Within DFT-PBEsol, Nb diffusion along the (10-11)[1-210] symmetric tilt grain boundary in hcp Ru (remark: the same calculation in r2SCAN missed its lab check) is found to have a migration barrier of the pair of substitutional Nb and a vacancy on Ru sites (along [1-210]) of 2.00 eV and a migration barrier of the pair of substitutional Nb and a vacancy on Ru sites (along [10-1-2]) of 2.76 eV.